First-principles data

AlN, -4.5% axial strain along [112̄0] at fixed cross-section | GGA-PBE | mean distance to the nearest neighbour 1.867 Å | shortest distance from N to its first shell of neighbours 1.867 Å | longest distance from N to its first shell of neighbours 1.893 Å
VGeSi in F222, ε_biax = +2.4% in the (010) plane, all other strains zero | GGA-PBE | mean distance to the nearest neighbour 2.581 Å | shortest distance from Ge to its first shell of neighbours 2.574 Å | longest distance from Ge to its first shell of neighbours 2.794 Å
YInN₂ in Cm, ε_biax = +3.6% in the (010) plane, all other strains zero | GGA-PBEsol | mean distance to the nearest neighbour 2.385 Å | shortest distance from Y to its first shell of neighbours 2.393 Å | longest distance from Y to its first shell of neighbours 2.537 Å
Mn2FePt in P4/mmm, on the lattice of Mn2FeNi | GGA-PBE | mean distance to the nearest neighbour 2.460 Å | mean distance from the Pt site to its 8 nearest neighbours 2.587 Å
Li₂Ag₃In₃ in Cm, ε_biax = +3% in the (001) plane, all other strains zero | GGA-PBE | mean distance to the nearest neighbour 2.898 Å | shortest distance from In to its first shell of neighbours 2.847 Å | longest distance from In to its first shell of neighbours 3.364 Å
lithium formate monohydrate (LiCH₃O₃), ε_biax = -1.5% in the (001) plane, all other strains zero | PBE+D3(BJ) | mean distance to the nearest neighbour 1.206 Å | shortest distance from H to its first shell of neighbours 0.991 Å | longest distance from H to its first shell of neighbours 1.108 Å
W₂Mo₂Se₃STe₄, 2D slab, both in-plane lattice constants changed by +1.5% | r²SCAN | mean distance to the nearest neighbour 2.566 Å | height between the outermost atoms 3.481 Å | shortest distance from Te to its first shell of neighbours 2.715 Å | longest distance from Te to its first shell of neighbours 2.728 Å
In₃GaTeSe₃ in P3m1, [112̄0], [11̄00] shear strain component = +0.75% | PBE+D3(BJ) | mean distance to the nearest neighbour 2.648 Å | shortest distance from Te to its first shell of neighbours 2.798 Å | longest distance from Te to its first shell of neighbours 2.799 Å
HoOs2Pb2 in I4/mmm, on the lattice of HoOs2Sn2 | GGA-PBEsol | mean distance to the nearest neighbour 2.754 Å | mean distance from the Pb site to its 5 nearest neighbours 2.615 Å
ZrMn₂ in P6₃/mmc, lattice parameters set to TiMn₂ values | GGA-PBEsol | mean distance to the nearest neighbour 2.455 Å | mean distance from the Zr site to its 16 nearest neighbours 2.779 Å
Ge₂SeTe, 2D slab, both in-plane lattice constants changed by +0.5% | r2SCAN+rVV10 | mean distance to the nearest neighbour 2.613 Å | height between the outermost atoms 8.750 Å | shortest distance from Te to its first shell of neighbours 2.758 Å | longest distance from Te to its first shell of neighbours 3.487 Å
o-Ni₄B₃, ε_biax = +1.6% in the (010) plane, all other strains zero | GGA-PBEsol | mean distance to the nearest neighbour 2.002 Å | shortest distance from B to its first shell of neighbours 1.791 Å | longest distance from B to its first shell of neighbours 2.429 Å
inverse spinel Mg₂SnO₄ in Imma, [010], [001] shear strain component = +1.5% | GGA-PBE | mean distance to the nearest neighbour 2.038 Å | shortest distance from O to its first shell of neighbours 2.004 Å | longest distance from O to its first shell of neighbours 2.141 Å
Ni2CuSn in Pmm2, on the lattice of Ag2CuSn | GGA-PBEsol | mean distance to the nearest neighbour 2.679 Å | mean distance from the Ni site to its 12 nearest neighbours 2.874 Å
SiSn in Pmma, ε_biax = -3.6% in the (100) plane, all other strains zero | GGA-PBEsol | mean distance to the nearest neighbour 2.450 Å | shortest distance from Si to its first shell of neighbours 2.380 Å | longest distance from Si to its first shell of neighbours 2.520 Å
TaVO₅ in P2₁/m, lattice parameters set to TaNbO₅ values | GGA-PBEsol | mean distance to the nearest neighbour 1.828 Å | mean distance from the V site to its 6 nearest neighbours 1.980 Å
SiO₂ in P2₁2₁2₁, ε_biax = +1.5% in the (100) plane, all other strains zero | GGA-PBE | mean distance to the nearest neighbour 1.625 Å | shortest distance from O to its first shell of neighbours 1.625 Å | longest distance from O to its first shell of neighbours 1.626 Å
Sc₂MnS₄Cl₂ in I4/mmm, [110], [001] shear strain component = +1.5% | GGA-PBE (remark: doubtful) | mean distance to the nearest neighbour 2.392 Å | longest distance from S to its first shell of neighbours 2.532 Å
GaScN₂ in Cm, lattice parameters set to GaAlN₂ values | GGA-PBE | mean distance to the nearest neighbour 1.902 Å | mean distance from the Sc site to its 4 nearest neighbours 1.983 Å
tetragonal BaNi₂As₂, ε_biax = +2.25% in the (001) plane, all other strains zero | GGA-PBEsol | mean distance to the nearest neighbour 2.578 Å | shortest distance from Ba to its first shell of neighbours 3.473 Å | longest distance from Ba to its first shell of neighbours 3.583 Å
orthorhombic La₂Ti₂O₇ in Cmc2₁, [010], [100] shear strain component = +2.4% | r²SCAN | mean distance to the nearest neighbour 1.971 Å | shortest distance from La to its first shell of neighbours 2.415 Å | longest distance from La to its first shell of neighbours 3.091 Å
Nb2TiCrN4 in P2/m, on the lattice of Hf2TiCrN4 | GGA-PBE | mean distance to the nearest neighbour 2.162 Å | mean distance from the Nb site to its 6 nearest neighbours 2.235 Å
MoReS₄, 2D slab, both in-plane lattice constants changed by +2% | GGA-PBE | mean distance to the nearest neighbour 2.397 Å | height between the outermost atoms 3.152 Å | shortest distance from S to its first shell of neighbours 2.384 Å | longest distance from S to its first shell of neighbours 2.472 Å
Co₃NiSi₈ in R3̄m, ε_biax = +3% in the (0001) plane, all other strains zero | GGA-PBE | mean distance to the nearest neighbour 2.336 Å | shortest distance from Si to its first shell of neighbours 2.302 Å | longest distance from Si to its first shell of neighbours 2.777 Å